rev-vdW-DF2 predicts that SbTeSe4 (C2/c) has a volume of 26.8 Å³ per atom.
r²SCAN+D3(BJ) gives Sn3Se4Te2 (P3m1) a volume of 28.0 Å³ per atom.
r²SCAN predicts that Ta3WAs4 (Pm) has a volume of 17.5 Å³ per atom.
HSE predicts that Hg3PbTe4 (P-43m) has a volume of 38.6 Å³ per atom.
PET-OMAD-S (machine-learned potential) gives Ga3AlBN5 (R3m) a volume of 10.1 Å³ per atom.
PET-OMat-S (machine-learned potential) gives YRu2P2 (P4/nmm) a volume of 16.0 Å³ per atom.
HSE predicts that NaHg2GaO4 (I-42m) has a volume of 15.4 Å³ per atom.
PET-MAD-S 1.6 (machine-learned potential) gives Lu2NbVO8 (C2) (at 3 GPa) a volume of 11.4 Å³ per atom.